r2SCAN+D3(BJ)-ATM gives CuInSn (P4/nmm) an electronic density of states near the Fermi level (within about 0.2 eV) of 0.380 states/eV per atom. WC gives Ti₂GaB₆ (titanium gallium boride) (R3̄m) an electronic density of states near the Fermi level (within about 0.2 eV) of 0.199 states/eV per atom. r2SCAN+SOC predicts that SrPdSi3 (I4mm) has an electronic density of states near the Fermi level (within about 0.2 eV) of 0.316 states/eV per atom. WC gives VRu₂Zn intermetallic (P4/mmm) (at 8 GPa) an electronic density of states near the Fermi level (within about 0.2 eV) of 0.665 states/eV per atom and a mean Fermi speed of 3.575 10⁵ m/s. r2SCAN+SOC predicts that TaMo₄ intermetallic (I4/mmm) has an electronic density of states near the Fermi level (within about 0.2 eV) of 0.397 states/eV per atom. vdW-DF-cx gives Hf₂TiCN (R3m) an electronic density of states near the Fermi level (within about 0.2 eV) of 0.673 states/eV per atom. DFT-HSE06 predicts that BaNi₂As₂ (barium nickel arsenide) (C2/m) has an electronic density of states near the Fermi level (within about 0.2 eV) of 0.478 states/eV per atom. PBEsol+SOC predicts that YMn₂Ga₂C (yttrium manganese gallium carbide) (P4/mmm) (-3% uniaxial strain along [100]) has an electronic density of states near the Fermi level (within about 0.2 eV) of 0.603 states/eV per atom, a largest atomic spin magnetic moment of 1.580 Bohr magnetons and a maximum absolute m_orb over all atomic sites of 0.017 Bohr magnetons.